Crystal, Symmetry, System, Theory, min. pitch of two adjacent waveguides operating at 450 nm [nm]
PbBi2MgTi2O9, P3c1, "gap: G0W0, wavelength: 450, height: 90", "MPB, on r²SCAN with the gap of G₀W₀@r²SCAN", 538